{"formula": "single interstitial Ru atom in a-GeSe2", "case": "mean over cells' lowest sites", "xc": "PBEsol on r2SCAN geometries", "remark": "not checked against measurements; a learned potential made the glass; the guest binds to a flaw of the glass in some cells; an electronic state is unsure; this method may prefer other sites; inside a band", "transition level above valence band (0/-1) [eV]": 0.99}
{"formula": "m-hafnium oxide", "case": "Mn_{Hf} center, charge +2, spin 5/2, about C1 symmetry, nucleus: Hf with 7 O at 2.02 to 2.29 Å, 3.89 Å from the atom with the most spin", "xc": "r2SCAN on HSE06 geometries", "remark": "hardly checked against measurements for such a metal; the isotropic part lacks core polarization", "isotropic ¹⁷⁷Hf hyperfine coupling a [MHz]": -5.25, "axial ¹⁷⁷Hf hyperfine coupling b (A∥ = a + 2b) [MHz]": 0.18}
{"formula": "otherwise H-covered Si(001)-2×1", "case": "reaction GeCl2(g) → GeCl2* (addition to dangling bonds; the Ge atom bridges the two sites) at the two atoms of one dimer (bare Si and bare Si), 2.36 nm² cell", "xc": "r2SCAN+rVV10", "remark": "this method missed its lab check on barriers; a barrierless path may exist; a lower path may exist", "activation barrier (from the adsorbed state) [eV]": 1.30, "transition-state energy (relative to the separated reactants) [eV]": -1.02, "reverse barrier [eV]": 0.89}
{"formula": "gaseous Hf(NH2)3⁺", "case": "singlet, cation of: triamidohafnium", "xc": "ωB97X-D3(BJ)", "zero-point energy [eV]": 2.054}